{"formula": "α-cristobalite SiO2(101) with 4.9 Q3 silanols (single Si-OH) per nm²", "case": "reaction O-H* + SiH2(NHtBu)2 → O-SiH2(NHtBu)* + tBuNH2 (first ligand exchange), 1.63 nm² simulation cell", "xc": "rev-vdW-DF2//r2SCAN+rVV10", "remark": "r2SCAN+rVV10 missed its lab check on barriers", "Ea (relative to the adsorbed state) [eV]": 0.33, "ΔE‡ measured from the infinitely separated reactants [eV]": -0.76, "backward barrier from the adsorbed products [eV]": 0.82, "maximum uphill energy along the full pathway through desorption, from any state to any later one [eV]": 0.44}
{"formula": "supported Ir_2 cluster on a single layer of WSe2", "case": "lowest-energy isomer identified, without surface reaction", "xc": "HSE06+D3(BJ)//r2SCAN+rVV10", "remark": "the same calculation in r2SCAN+rVV10 missed its lab check; rests on an intact structure that is metastable against reacting with the surface; its magnetic state differs between methods", "energy gain per atom on clustering of isolated adatoms (positive if clustering is favorable) [eV]": 0.47, "dissociation energy for loss of one atom as an isolated adatom [eV]": 0.94, "cluster binding energy per atom with respect to atoms in vacuum (> 0 if bound) [eV]": 3.02}
{"formula": "gaseous TeOF2", "case": "name: difluorooxotellurium", "xc": "CCSD(T)//ωB97X-D3(BJ)", "AEA [eV]": 1.92}
{"formula": "amorphous In-Zn oxide (In:Zn = 1:3)", "case": "O atom (neighbours Zn at 1.93 Å (which has 4 O), Zn at 1.95 Å (3 O), Zn at 1.95 Å (3 O), In at 2.22 Å (5 O); 2.48 Å from the defect) at an O vacancy (charge +1; the missing O was bonded to 1 In and 3 Zn; nearest metals Zn at 2.0 Å, Zn at 2.2 Å, In at 2.4 Å, Zn at 2.8 Å and Zn at 3.4 Å)", "xc": "LAK on r2SCAN geometries", "remark": "not checked against measurements; a learned potential made the glass; it may ionize in a larger cell; this form is never the stable one in HSE06", "¹⁷O Fermi contact term [MHz]": -80.0, "smallest-magnitude principal value of the ¹⁷O hyperfine tensor [MHz]": -70.0, "¹⁷O HFC tensor principal value of intermediate magnitude [MHz]": -70.0, "largest-magnitude principal value of the ¹⁷O hyperfine tensor [MHz]": -102}
{"formula": "PtAl", "sg": "P213", "case": "free-standing 1.22 nm thick (100) film, 10 atomic layers, both faces Al/Pt-terminated and cut 0.92 Å above the next Al/Pt layer, 300 K, current along the more conductive in-plane <100> axis", "xc": "RPBE on rescaled r2SCAN geometries", "remark": "not checked against measurements", "ballistic Landauer conductance per width [G₀/nm]": 5.22, "ballistic electrical conductance divided by cross-section area [×10¹⁵ S/m²]": 0.327, "conductance per unit cross section relative to bulk in the ballistic limit": 1.41, "conductivity normalised by its bulk value at the same constant τ": 1.39}
{"formula": "bond cleavage in Mo(NH)(PF3)2* yielding MoN(PF3)2* and H* on the Mo/N-terminated (001) facet of β-phase Mo2N", "xc": "harmonic transition-state theory on RPBE//rev-vdW-DF2", "log₁₀ of the forward rate constant kf (s⁻¹) at 200 °C": 4.1, "log₁₀ of the forward rate constant kf (s⁻¹) at 300 °C": 5.9, "log₁₀ of the forward rate constant kf (s⁻¹) at 400 °C": 7.1, "log₁₀(k_−1/s⁻¹), reverse step, per site with θ = 1 for each reacting adsorbate, T = 300 °C": 7.8}
{"formula": "fluorinated rutile SnO2(110), with 4.7 terminal F and 4.7 bridging F per nm², after replacing 0.8 O per nm² by 2 F each", "case": "reaction O(surface) + F2(g) → 2 F(surface) + 1/2 O2(g), 1.29 nm² cell", "xc": "rev-vdW-DF2//r2SCAN+rVV10", "remark": "not checked against measurements; a rebuilt layer, which a real surface needn't reach; sensitive to the slab's thickness", "mean energy change of the reaction on going from zero to this coverage [eV]": -2.90}
{"formula": "ordered Hf0.5Zr0.5O2", "sg": "P21, No. 4", "case": "As_{i} defect, ordered phase of the alloy", "xc": "DD-RSH-CAM", "d_min(As–O), q = +5 [Å]": 1.78, "d_min(As–O), q = +3 [Å]": 1.71, "d_min(As–O), q = +1 [Å]": 1.80, "d_min(As–O), q = -1 [Å]": 1.84}
{"formula": "gas-phase reaction HfF4(thf) → HfF4 + THF", "case": "thf: tetrahydrofuran", "xc": "a collision-limit estimate on CCSD(T)//PBE0-D3(BJ)", "remark": "not checked against measurements", "upper-limit estimate of log10(k∞ / s⁻¹) at T = 200 °C": 6.0, "upper-limit estimate of log10(k∞ / s⁻¹) at T = 300 °C": 8.0, "upper-limit estimate of log10(k∞ / s⁻¹) at T = 400 °C": 9.4}
{"formula": "substitutional Ge at a site 3.6 Å below the Cu(100) surface", "xc": "r2SCAN+rVV10 on rescaled rev-vdW-DF2 geometries", "remark": "the same calculation in rev-vdW-DF2 missed its lab check on pure metals", "energy to replace one copper atom with germanium using the elemental solids as reservoirs [eV]": 0.00, "segregation energy E_seg with respect to the same type of site at a depth of 5.4 Å (negative if this site is favoured) [eV]": 0.03}
{"formula": "amorphous multicomponent oxide with In, Ga and Zn cations in a mole ratio of 5:1:3", "case": "O vacancy (charge +1; the missing O was bonded to 4 In; nearest metals In at 1.9 Å, In at 2.1 Å, In at 2.1 Å, In at 2.5 Å and Zn at 3.2 Å)", "xc": "HSE06", "remark": "not checked against measurements; a learned potential made the glass; the structure isn't a minimum in HSE06; it may ionize in a larger cell", "energy relative to the average of the two neighboring charge states (positive if this form is never stable) [eV]": 1.18}
{"formula": "Ru(0001)-(2×2) with 0.25 ML of O in hcp sites", "case": "intact adsorbed Ti(NMe2)4, adsorbed at an areal density of 0.99/nm²", "xc": "r2SCAN on r2SCAN+rVV10 geometries", "Φ_(surface+adsorbate) [eV]": 3.21}
{"formula": "wurtzite AlN with 25% Sc on the cation sublattice, the Sc atoms filling neighboring basal planes in turn", "case": "unstressed, Al36Sc12N48 simulation cell, polarization switching of 48 f.u. along the lowest unconstrained path identified", "xc": "r2SCAN+rVV10", "remark": "not checked against measurements", "barrier height for polarization switching [meV per formula unit]": 69.1}
{"formula": "bare silicon (001) wafer surface, 2×1 reconstructed", "case": "reaction SiH2(g) → SiH2* (addition to dangling bonds; the Si atom bridges the two sites) at neighbouring atoms of two dimers in one row (bare Si and bare Si), 2.36 nm² simulation cell", "xc": "r2SCAN+rVV10", "remark": "not checked against measurements; a state with two lone dangling bonds may have a lower, spin-polarized form; a structure isn't fully relaxed", "energy of the product relative to the separated reactants [eV]": -3.68}
{"formula": "NH3 elimination from gaseous AlCl3(NH3)⁺ yielding AlCl3⁺", "xc": "ωB97M-V//ωB97X-D3(BJ)", "remark": "not checked against measurements", "E_diss at 0 K [eV]": 2.65}
{"formula": "Pt grown pseudomorphically on Ir(110)", "case": "3 ML coverage", "xc": "r2SCAN+rVV10", "work function, φ [eV]": 5.52, "nearest-neighbor distance from the first layer to substrate Ir [Å]": 2.72, "net Bader charge per atom of the first layer [e]": -0.07, "layer-resolved Hirshfeld spin moment per atom of the top layer, absolute value [μB]": 0.02, "d-band center of the top layer relative to the Fermi level [eV]": -2.25}
{"formula": "Al-doped, O-deficient tetragonal HfO2 (P42/nmc) with Al on 6.25% of cation sites and compensating vacancies on 1.56% of O sites", "case": "Hf30Al2O63 SQS supercell, one configuration, matched to the polar phase's (001) plane at -2% biaxial strain, own lowest-energy orientation", "xc": "r2SCAN+rVV10", "remark": "the tetragonal cell is distorted, and is tetragonal only on average", "ECN(Al)": 4.0, "average length of bonds to Al [Å]": 1.783, "ECN(Hf)": 6.5, "average length of bonds to Hf [Å]": 2.119, "ECN(O)": 3.2, "average length of bonds to O [Å]": 2.091}
{"formula": "Be-doped zincblende GaN (12.5% cation substitution) with charge-compensating vacancies on 4.17% of the N sites", "case": "stress-free, Ga42Be6N46 SQS supercell, one configuration", "xc": "PBEsol", "remark": "not checked against measurements", "E − Ewz [meV per formula unit]": 32.5}
{"formula": "NH3 attack on a Si(OSiH3)(OH)2-OSiH3 cluster representing SiO2 with Si–O bond rupture in aqueous medium", "case": "associative pathway, 3 additional explicit waters, etchant concentration 1 mol/L", "xc": "PBE0-D3(BJ)/SMD//B3LYP-D4", "remark": "this method missed its lab check", "Gibbs energy change ΔG for forming the prereaction complex from the separated reactants at 25 °C [kJ mol⁻¹]": 7.1, "relative Gibbs energy of TS1 (Si-N formation, 25 °C, separated reactants taken as zero) [kJ mol⁻¹]": 57.5, "Gibbs free energy of the first intermediate (adduct) relative to the separated reactants at 25 °C [kJ mol⁻¹]": 43.8, "Gibbs energy of the Si–O bond-forming transition state (TS2) at 25 °C measured from the reactants at infinite separation [kJ mol⁻¹]": 90.5, "relative Gibbs energy of the adduct INT2 (25 °C, separated reactants as zero) [kJ mol⁻¹]": 87.0, "ΔG‡ of TS3 (step with 3 H transfers) with respect to the separated reactants at 25 °C [kJ mol⁻¹]": 120.3}
{"formula": "wurtzite GaN", "sg": "P63mc", "case": "As on N's site next to a vacancy of N, charge +1, atom: As with 4 Ga at 2.26 to 2.29 Å, part of the defect", "xc": "r2SCAN ΔSCF", "remark": "such values missed their lab check", "As 3d core-level shift with respect to As_Ga in the +2 charge state [eV]": -4.66, "initial-state contribution to the As 3d core-level shift relative to substitutional As on the Ga site in charge state +2 [eV]": -4.65, "core-hole screening contribution to the As 3d binding-energy shift with respect to substitutional As_Ga with charge +2 [eV]": -0.01}
{"formula": "Si-H bond cleavage in SiH(SiH3)2-H (Si cluster model) by aqueous NH3", "case": "3 more waters included explicitly, 1 mol dm⁻³ etchant, proceeds directly with no adduct", "xc": "ωB97M-V/SMD//B3LYP-D4", "remark": "this method missed its lab check", "Gibbs energy change ΔG for forming the prereaction complex from the separated reactants at 25 °C [kJ mol⁻¹]": 28.9, "relative Gibbs energy ΔG of the intermediate (bond cleaved, incoming group bound to the central atom, 25 °C, separated reactants as zero) [kJ mol⁻¹]": 155.5, "Gibbs free energy of the product complex relative to the separated reactants at 25 °C [kJ mol⁻¹]": 19.1}
{"formula": "bare silicon (001) wafer surface, 2×1 reconstructed", "case": "reaction PH3(g) → PH2* + H* (dissociative adsorption; PH2 goes to the Si atom and H to the C atom) at the two atoms of one dimer (bare Si and bare C), 2.36 nm² simulation cell", "xc": "transition-state theory on RPBE//r2SCAN+rVV10", "remark": "r2SCAN+rVV10 missed its lab check on barriers; the adsorbed state is at another site", "log10 of the surface reaction rate constant in s⁻¹, starting from the adsorbed state, at 400 °C": 6.0, "log10 of the surface reaction rate constant in s⁻¹, starting from the adsorbed state, at 600 °C": 7.5, "log10 of the surface reaction rate constant in s⁻¹, starting from the adsorbed state, at 800 °C": 8.5, "log10 of the surface reaction rate constant in s⁻¹, starting from the adsorbed state, at 1000 °C": 9.1}
{"formula": "Mo(110)-(2×1)-O (θ = 1/2, 3-fold hollow sites)", "case": "I atom (bonded to Hf) of intact adsorbed HfI4, adsorbed at an areal density of 0.89/nm²", "xc": "r2SCAN ΔSCF on r2SCAN+rVV10 geometries", "remark": "not checked against measurements; a charge-transfer final state, so the main line may lie higher", "I 3d5/2 binding energy shift relative to I bonded to Hf in gas-phase HfI4 (work function of the adsorbate-free surface added) [eV]": -1.92, "I 3d5/2 BE shift due to final-state effects, referenced to I bound to Hf in HfI4 vapor (WF of the adsorbate-free surface added to the BE) [eV]": -1.56}
{"formula": "substitutional W on one Si site 5.6 Å below the Si-terminated ZrSi2(021) surface", "case": "axes c < a < b, W relaxes off the site", "xc": "RPBE on rescaled rev-vdW-DF2 geometries", "remark": "the same calculation in rev-vdW-DF2 missed its lab check on pure metals", "energy to replace one silicon atom with tungsten using the elemental solids as reservoirs [eV]": 2.42}